crystal & symmetry & functional & energy of formation [eV per atom] & observed \\
\hline
CaZnO2 & R-3m, rhombohedral & r²SCAN & -2.3 & - \\
Ca4TlPb3 & P4/mmm, tetragonal & r²SCAN & -0.6 & - \\
MgIn2Se2S2 & P2/m, monoclinic & r²SCAN+rVV10 & -0.9 & - \\
BeSb2 & I41/amd & r²SCAN & 0.6 & - \\
LuAlO3 & Pnma & r²SCAN & -3.6 & - \\
Ca3LaTi4N8 & Cmm2, orthorhombic & r²SCAN & -1.7 & - \\
Lu3Se2S2 & Cmmm, orthorhombic & r²SCAN+rVV10 & -2.2 & - \\
Tl2Ta3O6(TeO3)F3 & P213 & r²SCAN & -2.6 & - \\
TiSb2O5 & C2/c, monoclinic & r²SCAN+rVV10 & -2.1 & - \\
Mo8BS16Cl3 & R32, rhombohedral & r²SCAN+rVV10 & -1.0 & - \\
ZnF2 & P-3m1, trigonal & HSE06+D3 & -2.4 & ZnF2 (P42/mnm): formation enthalpy -764.4 kJ/mol (298 K, fluorine bomb calorimetry) \\
Lu2ZnS4 & P3m1 & r²SCAN+rVV10 & -1.9 & - \\
ScCm7Mo6O30 & R-3, rhombohedral & r²SCAN+U & -2.7 & - \\
Cu2ZnHfTe4 & P-42m & HSE & -0.6 & - \\
ZnGaF5 & P-1, triclinic & r²SCAN & -2.7 & - \\
ordered Mg0.5Zn0.5Sb2 & F222, orthorhombic & r²SCAN & -0.1 & - \\
Tl2Sn2TeS4 & C2/c, monoclinic & r²SCAN+rVV10 & -0.5 & - \\
CuAu2NbTeSe3 & Cm & r²SCAN & -0.4 & - \\
InNbO2F2 & Pca21 & r²SCAN+rVV10 & -2.7 & - \\
MgZnSi2As4 & I-4, tetragonal & r²SCAN & -0.3 & - \\
DyMg2Rh3 & P-3m1, trigonal & r²SCAN & -0.7 & - \\
Cu3VTe4 & I-4c2, tetragonal & r²SCAN & -0.2 & - \\
Ti8O5N3F8 & Pm, monoclinic & r²SCAN & -3.0 & - \\
Pt7I8Br6 & Pnnm, orthorhombic & r²SCAN & -0.2 & - \\
V3BN & Cmcm & r²SCAN & -1.0 & - \\
CaNd3Sc4Te8 & P-3m1 & r²SCAN & -1.5 & - \\
Na2SeO4 & Fddd, orthorhombic & r²SCAN+rVV10 & -1.5 & formation enthalpy -258 kcal/mol (298 K) \\
NiRhIn2 & P4/mmm & r²SCAN+rVV10 & -0.3 & - \\
antiperovskite Ni3InN & - & r²SCAN & -0.1 & - \\
Y2GeO5 & C2/m, monoclinic & r²SCAN & -3.1 & - \\
La3MnN5 & I4/mcm, tetragonal & r²SCAN & -1.2 & - \\
HfNb5Mo6 & P4/mmm & r²SCAN & -0.1 & - \\